Simulation summary

CdSnZn2Te4 in I-4, no. 82, +1.5% uniaxial strain along [001]; HSE; unit cell dimension a 6.546 Å; lattice parameter c 12.89 Å; D_calc 5.245 g/cc; ⟨d_NN⟩ 2.753 Å; smallest first-neighbour distance of tin 3.083 Å; maximum first-shell bond length around tin 3.083 Å
Ti3TaIn2 in P-3m1, no. 164; WC; mean density of states in a window of roughly ±0.2 eV centred on E_F 0.741 states/eV per atom
LaRu2SiAs in I4mm, no. 107, -0.5% biaxial strain in the (001) plane; HISS; average volume per atom 17.7 Å³ per atom
TaVW4Mo2 in P-4m2, no. 115; GGA-PBEsol; e-ph resistivity at 300 K (I ∥ ab) 4.702 micro-ohm cm; ρ_ph(300 K) along c 4.560 micro-ohm cm; total EPC strength λ 0.216; electron mean free path (EMFP) at 300 K 19.89 nm
ScZrRh2 in Fm-3m; RPA@r2SCAN; E_form -0.89 eV atom⁻¹
HgP2 in I4122; SOGGA; E_form 0.02 eV atom⁻¹
Nb2AgCl12 in P-1, no. 2; r2SCAN+D3(BJ); average volume per atom 25.2 Å³ per atom
LiTaRuSi in F-43m; PBEsol+DMFT; computed energy gap 0.59 eV
Sr3Ag2Mg2P4 in P-3m1, no. 164, -2% biaxial strain in the (10-10) plane; GGA-PBEsol; lowest optical-branch frequency at the BZ center (negative for an imaginary mode) 59.13 cm^-1
LiVO3 in Cm; GGA-PBEsol; lowest optical-branch frequency at the BZ center (negative for an imaginary mode) 47.80 cm^-1; average high-frequency dielectric constant 2.921; directionally averaged long-wavelength refractive index 1.709
HfSH2 in R3m, no. 160; r²SCAN; lowest optical-branch frequency at the BZ center (negative for an imaginary mode) 248.4 cm^-1
Fr2LuAgBr6 in Fm-3m, no. 225, -0.75% uniaxial strain along [110]; GGA-PBEsol; lowest optical-branch frequency at the BZ center (negative for an imaginary mode) 18.92 cm^-1; average high-frequency dielectric constant 3.930; directionally averaged long-wavelength refractive index 1.982